Calculated properties

DFT-PBEsol run on Ga/Mo co-substituted rutile TiO2 (2 Ga and 1 Mo per 16 f.u., each replacing one Ti), energetically most favorable arrangement found, stress-free monoclinic cell (Cm), referred to ideal rutile axes with a ≤ b (remark: not checked against measurements) finished: unit cell parameter a = 4.602 Å, unit-cell dimension b = 4.602 Å, c-axis length = 2.942 Å, unit-cell volume per formula unit (V/Z) = 31.16 Å³, maximum deviation from 90° of the angles between lattice vectors = 0.3 degrees
r2SCAN+rVV10 run on zinc-blende phase of Al0.75Sc0.25N in which beryllium substitutes for 8.33% of the cations and oxygen for 8.33% of the anions, zero pressure, one Al32Sc12Be4N44O4 SQS (remark: not checked against measurements) finished: a lattice parameter = 4.460 Å